Simulation summary

We ran DFT-PBEsol on YAgHfS$_4$ (Imma) and found that its hole mass (harmonic mean over directions) is 0.350 m_e, its shear modulus (Hill average) is 25.00 GPa, its Young's modulus (Hill average) is 67.27 GPa, its Poisson's ratio (Hill average) is 0.345 and its longitudinal speed of sound in a polycrystal is 4.469 km/s.

When Al6AsSb5 (P3m1) is calculated with TASK, the hole mass (harmonic mean over directions) is 0.257 m_e.

We ran DFT (r2SCAN) on Mg2Hg2S3Se (P3m1) and found that its hole mass (harmonic mean over directions) is 0.334 m_e.

We ran DFT (LDA) on Mg$_5$HgO$_6$ (P-6m2) and found that its hole mass (harmonic mean over directions) is 0.590 m_e.